Relaxed structures from a DFT study of an O vacancy near the interface of HfO2/SiO2 on Si(001) (model 2)

They can include metastable forms and reference structures, such as a clean host or a free molecule. Learned potentials proposed many of the starting structures, and made any amorphous part.

A periodic cell (H4Hf33O129Si122), relaxed in r2SCAN:
288
Lattice="10.8885 0 0 0 10.8885 0 -0.2638 -0.329 39.0348" pbc="T T T"
O 7.947 7.995 0.164
O 2.667 2.589 0.335
O 2.723 8.066 0.253
Si 7.368 1.579 0.564
Si 1.625 6.895 0.578
Si 6.813 6.899 0.627
Si 9.047 9.144 0.583
Si 1.586 1.426 0.714
Si 8.963 3.421 0.665
Si 3.831 9.187 0.723
Si 3.735 3.74 0.771
Si 5.466 2.513 1.781
Si 8.004 5.228 1.846
Si 10.772 7.998 1.76
Si 10.759 2.524 1.92
Si 2.663 10.725 2.024
Si 8.087 10.746 2.023
Si 2.596 5.312 2.055
Si 5.358 8.033 2.061
Si 9.434 6.611 3.182
Si 4.091 1.212 3.273
Si 1.186 3.934 3.32
Si 6.685 3.904 3.272
Si 1.212 9.338 3.257
Si 9.51 1.146 3.363
Si 4.008 6.629 3.381
Si 6.687 9.431 3.382
Si 2.653 2.571 4.606
Si 8.085 2.551 4.631
Si 8.097 7.992 4.609
Si 5.354 5.238 4.691
Si 10.74 5.298 4.663
Si 2.596 8.007 4.651
Si 10.828 10.676 4.711
Si 5.335 10.758 4.738
Si 1.318 1.189 6
Si 6.732 1.221 6.042
Si 3.976 3.906 6.043
Si 9.411 3.916 6.025
Si 1.249 6.64 6.014
Si 6.731 6.632 5.996
Si 9.434 9.33 6.037
Si 3.953 9.362 6.035
Si 10.816 2.547 7.346
Si 5.368 2.567 7.402
Si 2.613 5.287 7.381
Si 8.064 5.281 7.387
Si 5.343 7.983 7.356
Si 10.798 7.983 7.399
Si 2.624 10.725 7.407
Si 8.072 10.717 7.383
Si 4.009 1.189 8.738
Si 9.448 1.198 8.726
Si 1.263 3.914 8.733
Si 9.429 6.626 8.749
Si 6.704 9.337 8.727
Si 6.718 3.94 8.775
Si 3.981 6.644 8.755
Si 1.258 9.354 8.763
Si 2.653 2.564 10.072
Si 8.128 2.588 10.11
Si 5.342 5.292 10.13
Si 10.774 5.257 10.1
Si 2.63 8.011 10.139
Si 8.067 7.985 10.104
Si 5.354 10.699 10.083
Si 10.749 10.691 10.1
Si 1.258 1.188 11.361
Si 6.754 1.175 11.382
Si 4.004 3.901 11.477
Si 1.22 6.624 11.452
Si 6.721 6.642 11.496
Si 9.39 9.337 11.505
Si 4.012 9.378 11.501
Si 9.464 3.944 11.553
Si 0.012 2.522 12.805
Si 5.434 2.499 12.758
Si 2.594 5.274 12.786
Si 8.027 10.744 12.837
Si 2.58 10.776 12.761
Si 8.041 5.296 12.926
Si 10.733 7.946 12.86
Si 5.413 8.04 12.87
Si 9.484 1.186 14.116
Si 3.961 1.256 14.095
Si 3.995 6.628 14.095
Si 1.254 9.363 14.096
Si 6.716 3.814 14.241
Si 1.361 3.854 14.231
Si 6.658 9.487 14.325
Si 9.338 6.693 14.365
Si 4.949 4.901 15.322
Si 3.379 3.121 15.434
Si 10.531 4.931 15.388
Si 2.799 8.172 15.372
Si 10.644 10.543 15.441
Si 8.367 2.659 15.546
Si 4.868 10.547 15.55
Si 8.273 8.468 15.703
O 9.414 3.859 15.912
O 3.864 9.299 15.911
O 9.523 9.476 16.023
H 0.408 0.293 16.617
O 0.441 5.335 16.73
H 5.252 5.252 16.74
O 2.079 7.469 16.651
O 8.042 1.888 16.948
O 5.044 0.405 17
O 3.784 2.715 17.005
O 7.554 8.323 17.188
Si 1.183 6.476 17.538
Si 4.639 1.689 17.921
O 0.013 7.351 18.223
Si 7.598 1.459 18.451
O 7.551 10.71 18.518
O 6.077 2.073 18.611
O 2.133 5.638 18.556
Si 7.573 9.098 18.623
O 3.881 7.452 19.108
O 3.583 1.496 19.166
O 8.897 8.618 19.432
O 4.187 9.976 19.435
O 6.331 8.52 19.525
O 8.641 2.028 19.56
Si 10.341 7.901 19.623
Si 3.067 6.196 19.735
Si 4.759 8.55 19.909
Si 3.635 0.339 20.266
O 4.177 5.177 20.279
O 0.575 8.777 20.318
O 10.46 3.809 20.587
O 9.954 6.598 20.58
Si 9.642 2.4 20.82
O 6.784 5.8 20.799
O 2.016 6.572 20.941
O 2.222 -0.117 20.97
O 10.729 1.156 21.011
Si 5.414 5.122 21.319
O 4.572 0.702 21.518
O 4.26 8.378 21.462
O 5.568 3.57 21.703
Hf 8.262 6.707 21.729
O 6.976 10.471 21.735
Hf 0.25 5.248 21.842
Hf 1.95 8.517 21.754
Si 1.011 0.551 21.941
O 8.772 2.45 22.199
O 9.111 8.65 22.245
Si 5.691 0.228 22.54
O 6.83 7.966 22.672
Si 7.71 9.367 22.685
O 0.669 10.026 22.715
O 9.204 5.446 22.84
O 5.079 5.771 22.828
O 1.665 1.592 22.944
O 0.569 7.369 23
O 0.007 3.718 23.082
O 2.047 5.032 23.15
O 6.1 1.498 23.474
Hf 5.421 3.521 23.641
O 2.921 8.205 23.56
Hf 4.924 7.73 23.655
O 5.394 9.995 23.709
Hf 9.127 3.331 23.94
Hf 1.631 3.202 24.143
Hf 10.367 8.875 24.06
O 8.149 10.072 24.076
O 3.692 2.797 24.332
O 7.212 3.996 24.293
Hf 1.962 6.569 24.496
O 8.948 7.734 25.005
Hf 6.705 0.383 25.246
O -0.11 2.417 25.227
O 3.818 6.547 25.208
O 8.283 1.862 25.287
O 6.146 7.521 25.319
O 0.647 5.229 25.369
O 0.085 10.259 25.438
O 0.657 7.832 25.643
O 5.228 4.372 25.875
O 9.101 4.482 25.938
O 5.84 1.956 26.134
Hf 9.969 6.34 26.141
O 2.065 3.357 26.163
Hf 9.827 0.836 26.305
Hf 3.938 2.739 26.435
Hf 7.184 3.595 26.416
Hf 7.5 8.555 26.489
O 5.73 10.039 26.476
O 8.237 10.476 26.559
Hf 5.17 6.287 26.787
Hf 0.238 3.712 27.045
Hf 1.22 9.417 27.17
O 3.368 0.965 27.283
O 3.117 8.775 27.252
O 8.962 7.537 27.51
O 6.85 5.225 27.554
O 9.749 2.325 27.704
O 0.1 0.06 27.896
O -0.168 5.547 27.884
O 6.27 7.763 27.883
Hf 4.512 10.111 28.168
O 7.238 2.774 28.32
O 3.896 3.495 28.342
O 3.832 6.195 28.282
O 1.138 2.724 28.545
O 0.753 8.011 28.495
O 6.483 10.101 29.102
Hf 2.922 1.881 29.192
O 2.359 10.042 29.225
Hf 9.938 7.102 29.314
Hf 2.724 7.711 29.298
O 4.631 0.824 29.473
Hf 10.54 1.369 29.461
Hf 7.17 4.475 29.537
Hf 6.637 1.248 29.614
O 8.644 0.741 29.664
O 4.467 8.599 29.687
O 8.881 5.419 29.765
Hf 6.406 8.116 29.933
Hf 4.134 4.785 30.034
O 5.943 6.021 30.017
O 8.567 8.412 30.108
O 5.654 3.186 30.289
O 1.532 1.252 30.509
O 2.708 6.036 30.557
O 2.912 3.277 30.833
O 10.552 10.466 30.786
O -0.162 6.416 31.021
O 10.504 2.838 31.056
O 1.802 8.221 31.107
Hf 1.674 10.193 31.206
Hf 8.589 10.271 31.267
O 7.852 3.78 31.383
O 7.052 1.098 31.553
Hf 9.695 4.699 31.594
O 6.812 9.214 31.704
Hf 1.394 2.734 32.037
O 3.409 10.319 32.125
O 4.931 4.763 32.152
Hf 6.139 2.864 32.328
Hf 1.527 6.547 32.294
O 0.798 4.587 32.524
O 5.397 7.452 32.579
O 1.172 0.753 32.917
O 4.696 1.59 32.873
Si 4.742 6.049 33.156
Si 6.236 8.736 33.156
O 9.055 10.153 33.218
Si 4.226 0.119 33.321
O 8.967 5.359 33.295
O 3.179 6.307 33.381
O 0.476 7.64 33.575
O 5.367 9.942 33.807
O 7.464 8.349 34.149
O 6.499 3.341 34.199
Si 1.698 0.945 34.436
O 1.588 2.645 34.392
O 5.619 5.82 34.483
O 3.185 0.369 34.592
Si 8.782 9.281 34.575
Si 9.184 5.156 34.872
O 10.161 3.845 35.04
Si -0.164 7.758 35.049
Si 6.342 4.571 35.212
Si 0.787 3.609 35.524
O 9.9 6.434 35.529
O 0.75 0.405 35.621
O 1.568 4.981 35.727
O 7.828 4.954 35.719
O 8.204 10.182 35.829
O 1.162 7.633 36.078
O 5.382 4.319 36.486
Si 1.824 6.272 36.702
O 0.76 2.689 36.856
O 3.453 6.28 36.895
Si 0.267 1.148 36.995
O 9.558 1.083 37.127
Si 8.468 -0.108 37.3
Si 4.589 5.279 37.515
O 7.179 0.557 38.064
O 1.077 5.943 38.124
O 9.135 9.611 38.226
O 0.913 0.455 38.294
H 9.091 3.492 38.324
O 5.691 6.14 38.339
O 3.844 4.22 38.462
H 4.192 9.447 38.545

A periodic cell (H4Hf33O129Si122, charge +1, net moment 1 μB), relaxed in r2SCAN:
288
Lattice="10.8885 0 0 0 10.8885 0 -0.2638 -0.329 39.0348" pbc="T T T"
O 2.714 2.615 0.324
O 8.08 7.951 0.283
O 2.824 8.067 0.255
Si 7.381 1.45 0.598
Si 1.552 1.517 0.646
Si 1.767 6.862 0.555
Si 9.17 9.116 0.647
Si 8.961 3.345 0.691
Si 6.97 6.84 0.741
Si 3.931 9.189 0.706
Si 3.883 3.647 0.793
Si 0.004 7.935 1.783
Si 5.532 2.402 1.883
Si 2.674 10.739 1.926
Si 10.792 2.544 1.976
Si 8.1 5.156 1.951
Si 2.733 5.281 2.035
Si 5.437 8.017 2.075
Si 8.187 10.703 2.096
Si 9.541 6.566 3.221
Si 1.301 9.325 3.238
Si 4.101 1.138 3.291
Si 6.741 3.846 3.332
Si 1.28 3.939 3.317
Si 9.582 1.135 3.413
Si 4.094 6.61 3.393
Si 6.764 9.389 3.413
Si 2.707 2.541 4.626
Si 8.176 7.946 4.64
Si 8.149 2.518 4.694
Si 5.417 5.21 4.727
Si 10.843 5.275 4.707
Si 2.672 7.993 4.66
Si 0.019 10.64 4.726
Si 5.383 10.71 4.761
Si 1.376 1.162 6.02
Si 1.325 6.636 6.038
Si 6.8 6.598 6.023
Si 6.774 1.186 6.064
Si 4.029 3.881 6.061
Si 9.489 3.895 6.051
Si 4.018 9.326 6.065
Si 9.501 9.305 6.052
Si -0.012 2.517 7.379
Si 5.418 2.544 7.429
Si 2.674 5.267 7.409
Si 8.133 5.255 7.418
Si 5.407 7.949 7.388
Si -0.031 7.964 7.43
Si 2.685 10.7 7.432
Si 8.126 10.686 7.404
Si 9.494 1.175 8.743
Si 6.76 9.313 8.749
Si 4.06 1.169 8.761
Si 1.315 3.897 8.753
Si 6.774 3.917 8.792
Si 4.037 6.619 8.779
Si 9.484 6.609 8.775
Si 1.313 9.338 8.784
Si 2.701 2.547 10.098
Si 8.175 2.564 10.135
Si -0.063 5.237 10.129
Si 8.116 7.965 10.136
Si 5.406 10.679 10.107
Si 10.797 10.672 10.124
Si 5.397 5.269 10.155
Si 2.679 7.989 10.162
Si 1.298 1.177 11.377
Si 6.798 1.158 11.402
Si 4.05 3.887 11.495
Si 1.264 6.612 11.473
Si 6.761 6.628 11.519
Si 9.434 9.325 11.526
Si 4.055 9.361 11.518
Si 9.504 3.927 11.571
Si 0.049 2.503 12.831
Si 5.474 2.483 12.781
Si 2.637 5.263 12.808
Si 2.618 10.761 12.78
Si 8.081 5.283 12.947
Si 10.772 7.931 12.886
Si 5.446 8.026 12.899
Si 8.068 10.731 12.863
Si 3.993 1.246 14.106
Si 9.519 1.173 14.142
Si 4.026 6.618 14.125
Si 1.286 9.357 14.112
Si 1.397 3.843 14.239
Si 6.751 3.807 14.254
Si 6.687 9.482 14.339
Si 9.365 6.686 14.381
Si 4.988 4.892 15.345
Si 3.409 3.117 15.445
Si 10.561 4.92 15.401
Si 2.819 8.163 15.404
Si 10.678 10.53 15.473
Si 8.392 2.65 15.567
Si 4.889 10.541 15.578
Si 8.294 8.463 15.729
O 9.447 3.845 15.914
O 3.895 9.285 15.922
O 9.554 9.461 16.033
H 0.444 0.275 16.649
O 0.479 5.327 16.726
O 2.067 7.483 16.668
H 5.295 5.234 16.762
O 5.045 0.411 17.013
O 8.038 1.889 16.955
O 3.792 2.717 17.008
O 7.55 8.332 17.191
Si 1.18 6.479 17.563
Si 4.636 1.694 17.943
O -0.016 7.33 18.225
Si 7.593 1.467 18.468
O 7.539 10.72 18.51
O 6.073 2.085 18.618
O 2.135 5.645 18.567
Si 7.56 9.109 18.634
O 3.861 7.474 19.103
O 3.564 1.51 19.164
O 8.891 8.637 19.419
O 4.172 9.999 19.432
O 6.31 8.533 19.515
O 8.635 2.046 19.56
Si 10.323 7.904 19.628
Si 3.062 6.215 19.75
Si 4.739 8.57 19.908
Si 3.608 0.354 20.27
O 4.182 5.2 20.27
O 0.568 8.785 20.295
O 10.441 3.839 20.579
O 9.927 6.614 20.591
Si 9.627 2.433 20.829
O 6.783 5.811 20.807
O 2.005 6.588 20.946
O 2.194 -0.099 20.964
O 10.707 1.184 21.015
Si 5.41 5.136 21.322
O 4.545 0.729 21.513
O 4.24 8.397 21.458
O 5.544 3.585 21.707
O 6.952 10.5 21.711
Hf 8.246 6.722 21.759
Hf 1.921 8.538 21.759
Si 0.987 0.574 21.943
Hf 0.235 5.266 21.854
O 8.741 2.489 22.194
O 9.091 8.671 22.225
Si 5.673 0.257 22.527
O 6.808 7.998 22.658
Si 7.694 9.398 22.661
O 0.64 10.045 22.706
O 5.059 5.794 22.82
O 1.647 1.603 22.949
O 9.195 5.461 22.867
O 0.542 7.397 22.992
O -0.011 3.719 23.065
O 2.017 5.06 23.157
O 6.077 1.525 23.464
Hf 5.381 3.536 23.649
Hf 4.898 7.746 23.637
O 2.896 8.236 23.558
O 5.382 10.023 23.695
Hf 9.1 3.376 23.937
O 8.145 10.115 24.042
Hf 1.612 3.223 24.141
Hf 10.335 8.914 24.064
O 3.659 2.791 24.331
O 7.175 4.021 24.295
Hf 1.922 6.608 24.5
O 8.907 7.766 24.983
Hf 6.663 0.398 25.224
O -0.143 2.456 25.23
O 3.787 6.558 25.185
O 8.238 1.893 25.266
O 6.122 7.505 25.282
O 0.596 5.274 25.357
O 0.062 10.316 25.434
O 0.615 7.882 25.633
O 5.188 4.341 25.876
O 9.07 4.514 25.938
Hf 9.926 6.382 26.131
O 5.801 1.935 26.16
O 2.037 3.419 26.153
Hf 9.767 0.871 26.281
Hf 7.151 3.583 26.415
O 5.686 10.016 26.431
Hf 3.873 2.689 26.454
Hf 7.429 8.573 26.46
O 8.181 10.498 26.526
Hf 5.136 6.252 26.745
Hf 0.198 3.759 27.027
O 3.235 0.884 27.165
Hf 1.187 9.533 27.178
O 3.044 8.749 27.283
O 6.828 5.226 27.534
O 8.91 7.606 27.488
O 9.657 2.381 27.676
O 6.196 7.747 27.841
O -0.05 0.081 27.91
O 10.698 5.62 27.88
Hf 4.466 10.107 28.116
O 3.779 6.089 28.215
O 7.195 2.779 28.335
O 3.809 3.363 28.359
O 1.069 2.704 28.488
O 0.709 8.123 28.5
O 6.385 10.075 29.088
Hf 2.731 1.681 29.164
Hf 2.691 7.6 29.181
O 2.28 10.332 29.158
O 4.595 0.865 29.339
Hf 9.864 7.218 29.279
Hf 10.342 1.423 29.426
Hf 7.118 4.504 29.52
Hf 6.57 1.247 29.608
O 4.346 8.596 29.616
O 8.535 0.645 29.657
O 8.81 5.529 29.71
Hf 6.286 8.085 29.883
Hf 4.049 4.623 30.016
O 5.837 5.993 29.994
O 8.396 8.408 30.129
O 5.647 3.157 30.299
O 1.243 1.252 30.487
O 2.654 5.965 30.497
O 2.812 3.149 30.814
O 10.331 2.946 30.937
O 10.376 10.332 30.895
O 10.667 6.618 31.002
O 1.928 8.263 30.982
Hf 1.5 10.2 31.186
Hf 8.422 10.173 31.339
O 7.82 3.882 31.372
Hf 9.619 4.867 31.523
O 7.016 1.08 31.57
O 6.531 9.14 31.712
Hf 1.187 2.779 31.945
O 3.208 -0.144 32
O 4.887 4.674 32.131
Hf 1.526 6.591 32.177
Hf 6.187 2.9 32.349
O 0.658 4.676 32.371
O 4.955 7.403 32.58
O 0.887 0.856 32.886
O 4.783 1.698 33.059
O 8.93 5.745 33.136
Si 5.781 8.708 33.1
Si 4.556 5.905 33.159
Si 4.013 0.324 33.31
O 8.79 9.749 33.295
O 2.98 5.945 33.389
O 0.967 7.98 33.509
O 4.926 9.928 33.737
O 6.838 3.49 34.124
O 6.859 8.266 34.218
O 1.149 2.835 34.288
Si 1.403 1.138 34.385
O 2.931 0.668 34.523
O 5.465 5.726 34.474
Si 8.312 8.896 34.59
Si 9.154 5.992 34.7
O 9.281 7.61 34.987
Si 1.155 8.531 35.032
Si 6.531 4.696 35.126
O 10.474 5.087 35.118
Si 0.646 3.924 35.481
O 0.52 0.66 35.619
O 7.9 5.451 35.565
O 1.763 7.274 35.916
O 8.08 9.826 35.928
O 2.005 4.609 35.969
O 5.795 4.231 36.496
O 0.058 2.98 36.667
Si 2.23 6.002 36.757
Si -0.091 1.386 36.916
O 9.244 1.024 37.035
O 3.813 6.074 37.079
Si 8.355 -0.296 37.312
Si 4.966 5.061 37.587
O 1.295 5.88 38.113
O 7.072 0.316 38.161
O 0.673 0.819 38.224
O 9.202 9.588 38.293
H 9.092 3.463 38.368
O 6.003 5.955 38.44
O 4.264 3.938 38.496
H 4.318 9.428 38.534

A periodic cell (H4Hf33O129Si122, charge +2), relaxed in r2SCAN:
288
Lattice="10.8885 0 0 0 10.8885 0 -0.2638 -0.329 39.0348" pbc="T T T"
O 2.715 2.617 0.325
O 8.079 7.955 0.291
O 2.818 8.07 0.26
Si 1.555 1.513 0.632
Si 7.385 1.451 0.581
Si 1.763 6.863 0.552
Si 9.171 9.119 0.641
Si 8.964 3.349 0.674
Si 6.966 6.842 0.73
Si 3.93 9.191 0.695
Si 3.881 3.653 0.786
Si 0.002 7.938 1.789
Si 5.535 2.403 1.878
Si 8.1 5.156 1.943
Si 2.676 10.739 1.925
Si 10.792 2.546 1.965
Si 2.73 5.283 2.038
Si 5.434 8.02 2.072
Si 8.184 10.709 2.094
Si 9.538 6.565 3.214
Si 1.302 9.33 3.235
Si 4.102 1.141 3.282
Si 6.741 3.848 3.324
Si 1.278 3.938 3.31
Si 9.581 1.139 3.405
Si 4.092 6.613 3.389
Si 6.764 9.391 3.405
Si 2.707 2.542 4.625
Si 8.175 7.947 4.64
Si 8.149 2.522 4.694
Si 5.418 5.212 4.724
Si 10.841 5.276 4.705
Si 2.671 7.997 4.662
Si 0.017 10.645 4.725
Si 5.384 10.714 4.759
Si 1.374 1.166 6.017
Si 9.488 3.898 6.048
Si 1.323 6.637 6.034
Si 6.798 6.601 6.019
Si 9.501 9.308 6.047
Si 6.773 1.189 6.061
Si 4.028 3.885 6.055
Si 4.018 9.331 6.06
Si -0.013 2.521 7.381
Si 5.417 2.548 7.431
Si 2.674 5.27 7.41
Si 8.132 5.259 7.42
Si -0.033 7.967 7.431
Si 5.407 7.954 7.39
Si 2.684 10.704 7.433
Si 8.126 10.688 7.405
Si 9.493 1.18 8.741
Si 6.759 9.317 8.747
Si 4.058 1.173 8.759
Si 1.313 3.902 8.752
Si 6.773 3.92 8.79
Si 4.036 6.623 8.777
Si 9.482 6.613 8.775
Si 1.313 9.34 8.782
Si 2.701 2.551 10.102
Si 8.174 2.567 10.139
Si -0.064 5.241 10.134
Si 8.114 7.97 10.142
Si 5.405 10.683 10.111
Si 10.799 10.677 10.128
Si 5.398 5.275 10.157
Si 2.677 7.992 10.165
Si 1.298 1.183 11.378
Si 6.794 1.163 11.404
Si 4.049 3.894 11.493
Si 1.262 6.617 11.475
Si 6.759 6.633 11.521
Si 9.433 9.332 11.525
Si 4.053 9.365 11.516
Si 9.502 3.931 11.571
Si 0.046 2.506 12.84
Si 5.473 2.491 12.788
Si 2.637 5.268 12.813
Si 2.618 10.766 12.789
Si 10.771 7.937 12.892
Si 5.442 8.031 12.907
Si 8.066 10.737 12.871
Si 8.08 5.288 12.954
Si 9.518 1.176 14.147
Si 3.992 1.252 14.107
Si 4.024 6.622 14.131
Si 1.284 9.364 14.114
Si 1.404 3.842 14.238
Si 6.751 3.814 14.259
Si 6.685 9.485 14.339
Si 9.365 6.691 14.382
Si 4.993 4.903 15.358
Si 10.565 4.923 15.408
Si 2.812 8.165 15.417
Si 3.417 3.124 15.46
Si 10.679 10.535 15.486
Si 8.39 2.651 15.58
Si 4.886 10.546 15.591
Si 8.292 8.467 15.744
O 9.449 3.847 15.907
O 3.892 9.289 15.917
O 9.553 9.465 16.029
H 0.443 0.279 16.662
O 0.492 5.327 16.722
O 2.052 7.492 16.671
H 5.303 5.249 16.772
O 5.037 0.422 17.015
O 8.034 1.891 16.959
O 3.795 2.723 17.015
O 7.542 8.338 17.192
Si 1.178 6.479 17.577
Si 4.634 1.7 17.961
O -0.028 7.315 18.23
Si 7.593 1.468 18.48
O 7.529 10.722 18.504
O 6.074 2.091 18.62
O 2.147 5.646 18.562
Si 7.557 9.112 18.645
O 3.855 7.485 19.098
O 3.559 1.514 19.171
O 8.899 8.651 19.408
O 4.183 10.01 19.43
O 6.308 8.53 19.516
O 8.64 2.045 19.56
Si 10.318 7.901 19.638
Si 3.068 6.22 19.752
Si 4.736 8.575 19.91
Si 3.606 0.354 20.278
O 4.196 5.211 20.262
O 0.572 8.779 20.288
O 10.439 3.845 20.573
O 9.916 6.615 20.6
Si 9.631 2.438 20.834
O 6.794 5.81 20.813
O 2.005 6.585 20.943
O 2.192 -0.103 20.961
O 10.711 1.189 21.016
Si 5.416 5.139 21.324
O 4.543 0.733 21.519
O 4.234 8.402 21.456
O 5.544 3.587 21.705
O 6.947 10.496 21.706
Hf 8.246 6.714 21.785
Hf 1.919 8.536 21.763
Si 0.988 0.572 21.945
Hf 0.238 5.263 21.86
O 8.738 2.493 22.192
O 9.089 8.669 22.218
Si 5.674 0.256 22.529
O 6.807 7.999 22.663
Si 7.694 9.399 22.658
O 0.636 10.041 22.701
O 5.062 5.798 22.82
O 9.208 5.453 22.885
O 1.656 1.593 22.951
O 0.541 7.396 22.991
O -0.003 3.703 23.053
O 2.016 5.059 23.157
O 6.083 1.524 23.463
Hf 5.387 3.533 23.648
Hf 4.899 7.745 23.643
O 2.896 8.234 23.559
O 5.384 10.023 23.697
Hf 9.107 3.375 23.938
O 8.153 10.119 24.035
Hf 1.618 3.217 24.137
Hf 10.332 8.914 24.063
O 3.664 2.788 24.328
O 7.179 4.019 24.295
Hf 1.922 6.606 24.503
O 8.904 7.765 24.979
Hf 6.668 0.397 25.224
O -0.138 2.455 25.227
O 3.787 6.556 25.188
O 8.242 1.891 25.265
O 6.122 7.5 25.286
O 0.592 5.273 25.352
O 0.066 10.315 25.43
O 0.613 7.881 25.633
O 5.192 4.339 25.874
O 9.072 4.509 25.94
O 2.042 3.423 26.148
Hf 9.922 6.38 26.127
O 5.805 1.933 26.161
Hf 9.771 0.868 26.276
Hf 3.876 2.688 26.449
Hf 7.154 3.579 26.416
O 5.691 10.013 26.432
Hf 7.428 8.571 26.463
O 8.186 10.494 26.521
Hf 5.136 6.248 26.746
Hf 0.201 3.761 27.021
O 3.238 0.883 27.163
Hf 1.187 9.527 27.172
O 3.045 8.745 27.283
O 6.827 5.221 27.537
O 8.911 7.604 27.487
O 9.659 2.38 27.672
O 6.196 7.743 27.843
O -0.048 0.078 27.907
O -0.189 5.621 27.877
Hf 4.469 10.105 28.114
O 3.779 6.086 28.221
O 7.198 2.775 28.339
O 3.813 3.361 28.356
O 1.072 2.707 28.482
O 0.713 8.12 28.502
O 6.389 10.072 29.089
Hf 2.735 1.683 29.155
Hf 2.695 7.6 29.178
O 2.285 10.327 29.156
O 4.596 0.863 29.338
Hf 9.87 7.211 29.273
Hf 10.344 1.428 29.415
Hf 7.119 4.5 29.521
Hf 6.571 1.243 29.61
O 4.348 8.595 29.617
O 8.541 0.643 29.669
O 8.815 5.52 29.709
Hf 6.288 8.081 29.882
Hf 4.051 4.623 30.011
O 5.837 5.989 29.997
O 8.4 8.402 30.125
O 5.644 3.157 30.301
O 1.242 1.253 30.477
O 2.651 5.961 30.501
O 2.813 3.148 30.808
O 10.334 2.95 30.928
O 10.386 10.312 30.9
O 10.662 6.617 31.009
O 1.93 8.258 30.985
Hf 1.509 10.199 31.167
Hf 8.433 10.161 31.328
O 7.817 3.881 31.378
Hf 9.617 4.861 31.521
O 7.004 1.08 31.573
O 6.541 9.131 31.714
Hf 1.19 2.78 31.932
O 3.215 -0.157 32
O 4.875 4.672 32.136
Hf 1.527 6.588 32.167
Hf 6.179 2.893 32.347
O 0.659 4.674 32.376
O 4.957 7.399 32.582
O 0.894 0.861 32.878
O 4.769 1.698 33.072
O 8.927 5.736 33.14
Si 5.789 8.7 33.099
Si 4.548 5.905 33.16
Si 4.019 0.311 33.309
O 8.803 9.738 33.296
O 2.972 5.959 33.4
O 0.959 7.996 33.511
O 4.942 9.924 33.74
O 6.833 3.485 34.126
O 6.868 8.251 34.218
O 1.166 2.83 34.294
Si 1.412 1.135 34.374
O 2.926 0.625 34.526
O 5.454 5.724 34.48
Si 8.318 8.886 34.581
Si 9.147 5.974 34.7
O 9.295 7.598 34.992
Si 6.523 4.693 35.12
O 10.468 5.075 35.13
Si 1.006 8.468 35.052
Si 0.651 3.917 35.477
O 0.528 0.638 35.607
O 7.891 5.449 35.571
O 1.738 7.291 35.938
O 8.088 9.813 35.927
O 2.002 4.619 35.968
O 5.787 4.232 36.497
O 0.078 2.964 36.668
Si 2.221 6.007 36.757
Si -0.078 1.37 36.901
O 9.255 1.018 37.035
O 3.803 6.089 37.084
Si 8.362 -0.301 37.3
Si 4.96 5.072 37.575
O 1.288 5.878 38.117
O 7.079 0.312 38.154
O 0.686 0.802 38.214
O 9.207 9.589 38.294
H 9.098 3.47 38.353
O 5.999 5.967 38.431
O 4.261 3.955 38.5
H 4.315 9.427 38.521
